First-principles data

orthorhombic Pt2Co5Ni (No. 71) | MACE-MPA-0 (machine-learned potential) | v_t (polycrystal) 3.009 km/s | Debye temperature from elastic constants 431.5 K
trigonal GaBBi2 (No. 156), neutral gallium monovacancy, 36-atom host supercell | PBEsol | density of states within about 0.4 eV of the Fermi energy 0.230 states/eV per atom